Calculated properties

r2SCAN gives tetragonal AgCo4Ti5 (space group P4/mmm) (remark: doubtful: it includes the strain energy of another functional's geometry) a ΔHf of -0.3 eV/atom.
PBEsol predicts that orthorhombic Hf2N4VZr (space group Pmmm) (at 3 GPa) (remark: doubtful: the run may have ended in a false, metastable or unconverged electronic or spin state) has a total magnetic moment per atom of 0.0 Bohr magnetons per atom.
r2SCAN gives orthorhombic CdPb2S4Sn (space group Imm2) a ΔHf of -0.6 eV/atom.
PET-OMat-S (machine-learned potential) predicts that monoclinic CuNbTe2 (space group P2_1/m) has a ΔHf of -0.3 eV/atom.
GW (G₀W₀@r2SCAN) gives tetragonal F4O2Rb2Te (space group I4/m) (-1.5% uniaxial strain along [100]) a threshold energy for strong absorption (10 per micrometer) of 8.419 eV, a R at 589 nm of 3.168 %, a n(589 nm) of 1.433, an extinction coefficient at 589 nm of 0.000, a n(193 nm) of 1.513 and an extinction coefficient at 193 nm of 0.000.
r2SCAN+rVV10 gives Ge2Te3 (space group P-31m) a DOS near EF (about ±0.2 eV) of 0.363 states/eV per atom.
HSE06 predicts that rhombohedral Au2CuSb4 (space group R-3m) (remark: doubtful: the k-mesh, or the interpolation on it, may be too coarse) has a DOS near EF (about ±0.2 eV) of 0.340 states/eV per atom.
PBEsol predicts that orthorhombic Hf4Ni (space group Ibam) has a DOS near EF (about ±0.2 eV) of 0.892 states/eV per atom.